ordered AlSb0.75As0.25 [P-43m], nickel incorporated on the aluminum sublattice (NiAl), atomically ordered alloy by HSE06 hybrid DFT → nearest-neighbour Ni–As distance, charge state 0 2.41 Å, displacement of Ni from the lattice site in charge state 0 0.21 Å, nearest-neighbour Ni–As distance, charge state -1 2.42 Å, displacement of Ni from the lattice site in charge state -1 0.15 Å, nearest-neighbour Ni–As distance, charge state -2 2.38 Å, displacement of Ni from the lattice site in charge state -2 0.12 Å